- Si-Si scission by HF(aq) (Si model cluster: SiH2(SiH3)-SiH3), 1 M etchant, 6 more waters treated explicitly, associative channel: ωB97M-V/SMD//B3LYP-D4 (remark: this method missed its lab check) Gibbs energy of the reactant complex relative to the separated reactants (25 °C) 29.8 kJ/mol, Gibbs energy of the first transition state relative to the separated reactants (Si-F forms and 2 H transfers, 25 °C) 84.7 kJ/mol, Gibbs energy of the intermediate relative to the separated reactants (adduct, 25 °C) 74.5 kJ/mol, Gibbs energy of the second transition state relative to the separated reactants (Si-Si breaks and H transfer, 25 °C) 104.3 kJ/mol, Gibbs energy of the product complex relative to the separated reactants (25 °C) -51.5 kJ/mol
- aqueous-phase reaction of OH⁻ with Si(SiH3)F2-SiH3 (Si cluster model) that breaks the Si-Si bond, 1 M etchant, 6 more waters treated explicitly, associative channel: ωB97M-V/C-PCM//B3LYP-D4 (remark: this method missed its lab check) Gibbs energy of the reactant complex relative to the separated reactants (25 °C) 19.9 kJ/mol, Gibbs energy of the first intermediate relative to the separated reactants (adduct, 25 °C) -53.4 kJ/mol, Gibbs energy of the second intermediate relative to the separated reactants (with the bond broken and a new group on the center, 25 °C) -21.3 kJ/mol, Gibbs energy of the third transition state relative to the separated reactants (2 H transfers, 25 °C) -15.8 kJ/mol, Gibbs energy of the product complex relative to the separated reactants (25 °C) -167.3 kJ/mol